Calculated properties

Compound, Symmetry, Method, Result
Cu3NbSe3S, R3m, HSE06, theoretical band gap 2.2 eV
Sr3Fe2O4Cl2, I4/mmm, r2SCAN+U, shear modulus 43.8 GPa; Young's modulus 110 GPa; Poisson ratio 0.26; density 4.62 g/cm³; hydrostatic bulk modulus 66.5 GPa; universal anisotropy index 1.2
PdF2, P21/c, r2SCAN+rVV10, elastic constant (C11) 53.3 GPa; elastic constant (C12) 27.0 GPa; elastic constant (C13) 49.1 GPa; elastic constant (C22) 32.1 GPa; elastic constant (C23) 45.5 GPa; elastic constant (C33) 133 GPa
YCuOS, P4/nmm, HSE06, theoretical least direct gap 2.72 eV; theoretical band gap with spin-orbit coupling 2.71 eV